Calculated properties

DFT-PBEsol run on Ca2LaGa6(10-10) surface (space group P6/mmm, hexagonal), 6.4 Å thick film finished: density of states within about 0.2 eV of the Fermi level = 0.913 states/eV per atom
DFT (r2SCAN) run on Fe6Co (space group R-3m) finished: density of states within about 0.2 eV of the Fermi level = 0.537 states/eV per atom, spin polarisation near the Fermi level = -47.49 %, largest spin moment on one atom = 2.713 μB